Computed values

At the rev-vdW-DF2 level, the band of the S-H stretch of SH bonded to Hf (one mode per cell) at the reacting site after the step O-HfBr3* + H2S → O-HfBr2(SH)* + HBr (earlier: HfBr4 binds at O-H and loses Br as HBr) on α-cristobalite SiO2(101) slab bearing 4.9 single silanols (≡Si-OH) per square nanometer of surface (1.6 nm² cell) (remark: the product may have lower forms) shows a bond length averaged over the stretching bonds of 1.357 Å.